Calculated properties

At the r²SCAN level, intermetallic Pt₅Cu₇ in P3m1, #156 shows a ΔEf of -0.11 eV atom⁻¹.
At the HSE06 level, intermetallic MgAg₂Cu in I4/mmm, #139 (remark: doubtful: it includes the strain energy of another functional's geometry) shows a ΔEf of -0.09 eV atom⁻¹.
According to PBEsol, Na4GaI5 in C2/m has a ΔEf of -1.22 eV atom⁻¹.
According to SCAN, the cadmium niobium vanadium oxide CdNbVO₆ in Amm2, #38 (remark: doubtful: it includes the strain energy of another functional's geometry) has a ΔEf of -2.34 eV atom⁻¹.
At the PET-OMat-S (machine-learned potential) level, iodide of Millon's base (Hg₂NI) shows a ΔEf of 0.23 eV atom⁻¹.
According to PET-OMAD-S (machine-learned potential), Ca2Pt2In in C2/c has a ΔEf of -0.85 eV atom⁻¹.
According to PBEsol, the yttrium scandium silicide YScSi in I4/mmm, #139 has a ΔEf of -0.71 eV atom⁻¹.
At the r²SCAN level, Y₄TeSSe₄ in Cm, #8 shows a ΔEf of -2.16 eV atom⁻¹.
According to SevenNet-0+D3(BJ) (machine-learned potential), a sheet of SrMgBiI in R-3m (1 layer) has a ΔEf of -1.07 eV atom⁻¹.
At the SevenNet-l3i5+D3(BJ) (machine-learned potential) level, scandium oxychloride in Pmmn, #59 shows a ΔEf of -3.05 eV atom⁻¹. In experiments on it, the formation enthalpy is -957.3 kJ/mol (298 K).
According to PBEsol, the palladium platinum nickel silicide PdPtNi₂Si₂ in P2₁/m, #11 has a ΔEf of -0.72 eV atom⁻¹.
According to N12, BaCaTe4 in P4/nbm (remark: doubtful: it includes the strain energy of another functional's geometry) has a ΔEf of -1.02 eV atom⁻¹.
According to r2SCAN+rVV10, Ag₃Ca₃PSb₂ in P-62m, #189 (remark: doubtful: it includes the strain energy of another functional's geometry) has a ΔEf of -0.78 eV atom⁻¹.
At the LDA level, FeCo3B4 in Cm (remark: doubtful: it includes the strain energy of another functional's geometry) shows a ΔEf of -0.50 eV atom⁻¹.
At the optB86b-vdW level, intermetallic PdAg₃ in Pmmn, #59 (remark: doubtful: it includes the strain energy of another functional's geometry) shows a ΔEf of -0.05 eV atom⁻¹.
At the r²SCAN level, intermetallic Mg₉InGa₂ in P4/mmm, #123 shows a ΔEf of -0.08 eV atom⁻¹.
According to revTPSS, VSc₂AsO₈ in I-4m2, #119 has a ΔEf of -2.54 eV atom⁻¹.
At the SCAN level, BiCa₈As₃O₂ in Amm2, #38 (remark: doubtful: it includes the strain energy of another functional's geometry) shows a ΔEf of -1.85 eV atom⁻¹.
According to MACE-MPA-0 (machine-learned potential), Mn2Rh3Sb in P-3m1 has a ΔEf of -0.34 eV atom⁻¹.
At the PBEsol level, intermetallic NiAgCu₂Al₆ in P3m1, #156 shows a ΔEf of -0.25 eV atom⁻¹.
At the r²SCAN level, TiBaAsPO₈ in P3, #143 shows a ΔEf of -2.66 eV atom⁻¹.
According to HSE06, intermetallic Ag₂In₃ in P4/mbm, #127 (remark: doubtful: it includes the strain energy of another functional's geometry) has a ΔEf of 0.03 eV atom⁻¹.
At the r²SCAN level, intermetallic Cu₇In₆ in R-3m, #166 shows a ΔEf of 0.04 eV atom⁻¹.
At the optB88-vdW level, the tin germanide SnGe in P6₃/mmc, #194 (remark: doubtful: it includes the strain energy of another functional's geometry) shows a ΔEf of 0.06 eV atom⁻¹.
According to LDA, intermetallic Nb₆Ag₃Hg in Amm2, #38 (remark: doubtful: it includes the strain energy of another functional's geometry) has a ΔEf of 0.07 eV atom⁻¹.
According to MACE-MPA-0 (machine-learned potential), the scandium zinc nitride Sc₃ZnN in Cmcm, #63 has a ΔEf of -0.92 eV atom⁻¹.
At the MACE-MPA-0 (machine-learned potential) level, Fe₅B₂Ga in I4/mcm, #140 shows a ΔEf of -0.23 eV atom⁻¹.
At the PBEsol level, the hafnium molybdenum germanide HfMoGe in Pnma, #62 shows a ΔEf of -0.60 eV atom⁻¹.
At the r²SCAN level, Au₂SiTe₄ in I-42m, #121 shows a ΔEf of -0.01 eV atom⁻¹.
According to r2SCAN+D3(BJ)-ATM, Zr2Zn3 in P4/mbm has a ΔEf of -0.33 eV atom⁻¹.
According to BEEF-vdW, the vanadium molybdenum silicide VMoSi₄ in Cmme, #67 has a ΔEf of -0.44 eV atom⁻¹.
According to LDA, La3NiSi3 in Imm2 (remark: doubtful: it includes the strain energy of another functional's geometry) has a ΔEf of -0.69 eV atom⁻¹.